{"formula": "ilmenite-type CaSnO3", "case": "point defect V_Ca", "xc": "r²SCAN with HSE06 band edges", "zero phonon line (electron capture at charge -1) [eV]": 2.93, "relaxation energy (electron capture at charge -1) [eV]": 1.15, "mean phonon energy (electron capture at charge -1) [meV]": 52, "lower bound on the Huang Rhys factor (electron capture at charge -1)": 21.9, "classical barrier to nonradiative capture (electron capture at charge -1) [eV]": 0.69, "emission peak if radiative (electron capture at charge -1) [eV]": 1.78}